Computed values

Compound  Symmetry  System  Functional  Remark  Result
ruthenium aluminide  Pm-3m  Nb diffusion by exchange with a vacancy, on Al's site, paired with a vacancy of Al, rich limits set by the pure elements or spontaneous vacancies, ignoring other compounds  RPBE on r²SCAN geometries  the same calculation in r2SCAN missed its lab check; the vacancy wasn't relaxed in its final electronic state; diffusion in real samples may be far faster  Q with thermal equilibrium vacancies (Ru-rich limit) 5.71 eV; Q with thermal equilibrium vacancies (Al-rich limit) 6.98 eV
dimolybdenum carbide  Pbcn  Pt diffusion by exchange with a vacancy, on Mo's site, paired with a vacancy of Mo, axes a < c < b, rich limits set by the pure elements or spontaneous vacancies, ignoring other compounds  optB86b-vdW on r²SCAN geometries  the same calculation in r2SCAN missed its lab check; diffusion in real samples may be far faster  Q with thermal equilibrium vacancies (Mo-rich limit) 5.07 eV; Q with thermal equilibrium vacancies (C-rich limit) 4.79 eV
ZrB2  P6/mmm  Cr migration by the vacancy mechanism, on Zr's site, paired with a vacancy of Zr, rich limits set by the pure elements or spontaneous vacancies, ignoring other compounds  RPBE on r²SCAN geometries  the same calculation in r2SCAN missed its lab check; may not be converged with the cell's size; diffusion in real samples may be far faster  Q with thermal equilibrium vacancies (Zr-rich limit) 9.82 eV; Q with thermal equilibrium vacancies (B-rich limit) 6.83 eV
hafnium monocarbide  Fm-3m  Au diffusion by exchange with a vacancy, on C's site, paired with a vacancy of C, rich limits set by the pure elements or spontaneous vacancies, ignoring other compounds  optB86b-vdW on r²SCAN geometries  the same calculation in r2SCAN missed its lab check; diffusion in real samples may be far faster  Q with thermal equilibrium vacancies (Hf-rich limit) 3.74 eV; Q with thermal equilibrium vacancies (C-rich limit) 5.16 eV